First-principles data

With r²SCAN, we obtain for C substituting for Si at the coincidence interface of tetragonal WSi2(110) with N-terminated TiN(111) (most stable site, one solute atom per 0.71 nm², matched at 4:9 surface cells, rotated by 0.2°, TiN strained by 1.2% and 0.4%) (remark: an idealized interface, with no sites tried inside the TiN) a distance between the carbon solute and its closest nitrogen neighbor of 1.24 Å, a C solute charge from Bader analysis of 0.49 e and a Voronoi volume of the C solute of 15.7 Å³.